DFT results

| formula | symmetry | system | experiment | method | remark | result |
|---|---|---|---|---|---|---|
| tetragonal Al$_{3}$As$_{2}$Sb | I$\bar{4}$m2, no. 119 | - | - | r2SCAN | - | hole conductivity effective mass (directional harmonic mean) 0.245 m_0 |
| Sn2GeSi5 | P3m1 | - | - | PET-OMat-S (machine-learned potential) | - | V/N 24.4 Å^3/atom |
| tetragonal Ag$_{2}$AlGaSe$_{4}$ | I$\bar{4}$2m, no. 121 | - | - | PBEsol | - | V/N 24.2 Å^3/atom |
| orthorhombic Al$_{2}$As$_{2}$In$_{3}$P$_{3}$ | Imm2, no. 44 | under biaxial strain of +2% in the (001) plane, other dimensions fixed | - | GFN1-xTB (tight binding) | - | E$_{strained}$ − E$_{unstrained}$ 8.322 meV/atom; avg. in-plane stress (+ = tension) 2.586 GPa |
| rhombohedral HgO$_{6}$Ti$_{2}$Zn | R3, no. 146 | uniaxial [0001] strain of +2.4%, laterally clamped | - | PBEsol | - | softest optical mode frequency at q = 0 (negative if unstable) 81.03 cm-1; mean high-frequency relative permittivity 6.534; isotropically averaged refractive index n(λ → ∞) 2.556; refractive index difference n$_{e}$ − n$_{o}$ -0.155 |
| tetragonal Pb$_{2}$SSe | I4$_{1}$/amd, no. 141 | - | - | r2SCAN-L | - | V/N 28.2 Å^3/atom |
| rhombohedral Br$_{6}$SnZr | R$\bar{3}$, no. 148 | - | - | AM05 | - | softest optical mode frequency at q = 0 (negative if unstable) 30.75 cm-1 |
| tetragonal Al$_{4}$Co$_{3}$Pt | P4/mmm, no. 123 | - | - | PET-OMat-S (machine-learned potential) | - | ΔH$_{f}$ -0.68 eV per atom |
| monoclinic AlGaIn3P5 | Cm | external pressure of 4 GPa | - | r2SCAN | - | softest optical mode frequency at q = 0 (negative if unstable) 61.49 cm-1; mean high-frequency relative permittivity 8.844; isotropically averaged refractive index n(λ → ∞) 2.974 |
| tetragonal N$_{4}$WZn$_{3}$ | I$\bar{4}$2m, no. 121 | under biaxial strain of -3% in the (100) plane, other dimensions fixed | - | r2SCAN | doubtful: two programs disagree under PBEsol | E$_{strained}$ − E$_{unstrained}$ 26.63 meV/atom |
| orthorhombic GeSi$_{2}$Ta$_{2}$V | Cmmm, no. 65 | - | - | PBEsol | - | mean density of states in a window of roughly ±0.2 eV centred on E$_{F}$ 0.533 states/eV per atom |
| tetragonal calcium metatantalate (CaTa$_{2}$O$_{6}$) | P4/mmm, no. 123 | - | - | mBEEF | doubtful | hole conductivity effective mass (directional harmonic mean) 1.565 m_0 |
| famatinite Cu$_{3}$S$_{4}$Sb | I$\bar{4}$2m, no. 121 | - | band gap = 0.74 eV (famatinite, 298 K) | r2SCAN+D3(BJ)+SOC | - | computed bandgap 0.00 eV |
| orthorhombic AgGaPdPt | Cmm2, no. 35 | - | - | BEEF-vdW | - | V/N 16.1 Å^3/atom |
| orthorhombic InPt$_{2}$Sc | Cmcm, no. 63 | - | - | HISS | - | V/N 17.3 Å^3/atom |
| delafossite ScCuO2 | R-3m | -1.6% uniaxial strain along [1-100] | - | r2SCAN+D3(BJ)-ATM | - | softest optical mode frequency at q = 0 (negative if unstable) 137.4 cm-1; mean high-frequency relative permittivity 5.557; isotropically averaged refractive index n(λ → ∞) 2.357 |
| tetragonal HKSe | I4mm, no. 107 | - | - | LDA | - | V/N 25.0 Å^3/atom |
| Cu2Te2Se | C2/m | on the lattice of Ag2Te2Se | - | HSE06 | - | softest optical mode frequency at q = 0 (negative if unstable) -88.94 cm-1 |
| monoclinic AsBi$_{2}$SbSe$_{2}$Te$_{4}$ | Pm, no. 6 | - | - | LDA | - | V/N 29.4 Å^3/atom |
| tetragonal Ag$_{2}$CuPbTe$_{4}$ | I$\bar{4}$2m, no. 121 | - | - | SevenNet-l3i5 (machine-learned potential) | without LO-TO splitting | ω$_{max}$(Γ) 166 cm-1 |
| tetragonal AgAlCd$_{2}$Te$_{4}$ | I$\bar{4}$2m, no. 121 | - | - | PBEsol | without LO-TO splitting | ω$_{max}$(Γ) 297 cm-1 |
| monoclinic silicon (Si) | C2/m, no. 12 | under biaxial strain of +4.5% in the (001) plane, other dimensions fixed | - | PBEsol | - | E$_{strained}$ − E$_{unstrained}$ 46.31 meV/atom; avg. in-plane stress (+ = tension) 7.256 GPa |
| tetragonal BaNi$_{4}$Si$_{4}$Sr$_{3}$ | I4mm, no. 107 | - | - | HSE06 | - | mean density of states in a window of roughly ±0.4 eV centred on E$_{F}$ 0.515 states/eV per atom |
| D019 Fe$_{3}$Ga | - | (10$\bar{1}$0) biaxial strain, ε = -1.6% | - | PBEsol+DMFT | - | largest screened d-shell local moment in the paramagnetic phase 1.459 μ_B; largest instantaneous d-electron local moment 2.171 μ_B; quasiparticle mass renormalisation 3.658 |